Calculated properties

Formula	Symmetry	System	Functional	Remark	Result
Ru2Mo3N5	P-6m2	-	PBEsol	-	calculated band gap 0.00 eV
Ta$_3$Pt$_2$	Fmmm, No. 69	-	PET-OMat-S (machine-learned potential)	-	volume 17.2 Å³ per atom
Zr2Ga	P63/mmc	-	PBEsol	without LO-TO splitting	highest zone-center phonon frequency 221 cm⁻¹
ScLaSi$_2$	Amm2, No. 38	-	HSE06	-	transverse speed of sound in a polycrystal 3.303 km/s; elastic Debye temperature 388.9 K
Mg$_4$ZnS$_4$Te	Imm2, No. 44	-	PBEsol	-	lowest optical phonon at the zone centre (negative if imaginary) 40.62 cm⁻¹; mean electronic relative permittivity 4.913; long-wavelength refractive index (mean over directions) 2.216
Ba$_3$SnS$_4$	Pmm2, No. 25	external pressure of 2 GPa	r²SCAN	doubtful	mean electronic relative permittivity 6.369; long-wavelength refractive index (mean over directions) 2.524
NiIr2	P-3m1	-	LDA	-	volume 12.7 Å³ per atom
Ti2Pt2GeSi	R3m	-	r²SCAN	without LO-TO splitting	highest zone-center phonon frequency 328 cm⁻¹
YFe2SiP	I4mm	-	MACE-MPA-0 (machine-learned potential)	without LO-TO splitting	highest zone-center phonon frequency 363 cm⁻¹
KIrS$_2$	P$\bar{3}$m1, No. 164	fixed KIrSe$_2$ cell	r²SCAN	without LO-TO splitting	highest zone-center phonon frequency 306 cm⁻¹
CaYS$_2$	P4/mmm, No. 123	-	LAK	-	volume 22.3 Å³ per atom
CaSiAs2	I-42d	-	r²SCAN	-	mean electron effective mass 0.46 electron masses
In$_3$AlN$_4$	R3m, No. 160	-	PET-MAD-S 1.6 (machine-learned potential)	-	lowest optical phonon at the zone centre (negative if imaginary) 65.89 cm⁻¹
Ba$_2$AuTlO$_4$	P4/mmm, No. 123	fixed Ba$_2$AuInO$_4$ cell	rMGGAC	-	onset of strong absorption (10 per μm) 3.384 eV; reflectance at 589 nm 16.01 %; refractive index at 589 nm 2.334; extinction coefficient at 589 nm 0.019; refractive index at 193 nm 1.838; extinction coefficient at 193 nm 0.965
Pb3SnS4	P4/mmm	-	WC+SOC	-	calculated band gap 0.00 eV
ZrZnGe2	P4/nmm	-	PBEsol	-	shear modulus (Hill average) 70.81 GPa; Young's modulus (Hill average) 176.8 GPa; elastic constant C11 209.9 GPa; elastic constant C12 79.36 GPa; elastic constant C13 79.77 GPa; elastic constant C33 162.7 GPa